K3Cu8Te2S4 (C2/m) by r2SCAN+rVV10 -> intermediate principal plasma energy normalized to the largest 0.49, flat-surface solar absorptance 74 %